{"compound": "Ge DB with Ge_2O backbonding near the GeO2/Ge(001) interface", "system": "0.8 Å on the germanium side of interface no. 1", "method": "DFT-r2SCAN", "remark": "one site in one model; the same calculation in HSE06 failed its lab check on Si and SiC", "thermodynamic transition level ε(0/-1) relative to the Ge valence band maximum [eV]": 0.05}
{"compound": "dangling bond of Ge3≡Ge• type near the Ge(001)/Al2O3 interface", "system": "depth 0.3 Å in the Ge, upper (001) face against Al2O3, interface 1", "method": "HISS", "remark": "one site in one model; one charge is only metastable; includes a wider rearrangement of the stack; the same calculation in HSE06 failed its lab check on Si and SiC", "thermodynamic transition level ε(+1/-1) relative to the Ge valence band maximum [eV]": 1.18}